DFT results

crystal	symmetry	method	result
Mg2Am3Sb3O14	R-3m, #166	r2SCAN meta-GGA	absolute local spin moment on Am including SOC 5.25 Bohr magnetons; net spin moment μ_S from a spin-orbit calculation 17.51 μB per formula unit
NiPtCu	P4/nmm	r2SCAN meta-GGA	absolute local spin moment on Ni including SOC 0.86 Bohr magnetons; net spin moment μ_S from a spin-orbit calculation 0.93 μB per formula unit